Crystal & Symmetry & Case & Method & Remark & Result \\
\hline
RbTlS & P63/mmc & - & r2SCAN meta-GGA & - & volume 30.4 Å^3/atom \\
TiCr$_2$H$_6$ & Immm & NM calculation & r2SCAN meta-GGA & - & volume 6.1 Å^3/atom \\
CsAsF6 & R-3 & start: r²SCAN & GW (G0W0 from r²SCAN) & - & calculated energy gap 11.30 eV \\
GdLuOsPt & F-43m & - & r2SCAN meta-GGA & - & modulus of elasticity in shear 45 GPa; tensile modulus 122 GPa \\
Sb4Si3O12 & P-43m & - & GGA-PBE & - & calculated E$_g$^dir 4.13 eV \\
RbTa(BO$_3$)$_2$ & R-3 & - & r2SCAN meta-GGA & - & density 4.84 g/cc; cohesive energy per atom 6.58 eV/atom \\
Mn$_2$O$_3$ & C2/c & double counting: following, kelvin: 600 & PBEsol+DMFT at 600 K & - & magnetic-ion contribution to the states at the poorer edge of that gap 64 % \\
NpCoSi & Pnma & - & r2SCAN meta-GGA & the magnetic order is undecided & maximum local moment m$_{max}$ 3.38 Bohr magnetons; J$_s$ 0.69 T; absolute DOS spin polarization at E$_F$ 6 %; min(E$_{non}$-FM) − E$_{FM}$ 1 meV per magnetic atom \\